Computed values

We ran SevenNet-l3i5 (machine-learned potential) on barium titanium trisulfide (BaTiS₃) (P3m1) and found that its formation energy from the elements is -1.32 eV atom⁻¹.

When Ge₄Sn₂Te₃Se₃ (C2/m) is calculated with DFT-r2SCAN, the formation energy from the elements is -0.14 eV atom⁻¹.